First-principles data

## gallium nitride (GaN), Cd substitutional on Ga complexed with a Ca substitutional on Ga (Cd_Ga–Ca_Ga), charge -1, spin 1/2, about Cs symmetry, nucleus: Ga with 4 N at 1.90 to 1.96 Å, 3.55 Å from the atom with the most spin, mean of 2 alike
DD-PBE0 on HSE06 geometries results
remark: the isotropic part lacks core polarization
Fermi contact term for ⁶⁹Ga: -10.3 MHz
anisotropic part (A∥ − a_iso)/2 of the ⁶⁹Ga hyperfine interaction: 0.35 MHz

## beta-gallium oxide, vacancy on the Ga sublattice complexed with an In substitutional on Ga (V_Ga–In_Ga), charge -2, spin 1/2, on the Ga site with 4 O at a mean 1.84 Å and the Ga site with 6 O at a mean 2.00 Å, about Cs symmetry, nucleus: Ga with 6 O at 1.87 to 2.19 Å, part of the defect, 6.53 Å from the atom with the most spin
r2SCAN on HSE06 geometries results
remark: the isotropic part lacks core polarization; in a test radical the isotropic part was over 25% off the all-electron value
Fermi contact term for ⁶⁹Ga: -1.25 MHz
anisotropic part (A∥ − a_iso)/2 of the ⁶⁹Ga hyperfine interaction: 0.09 MHz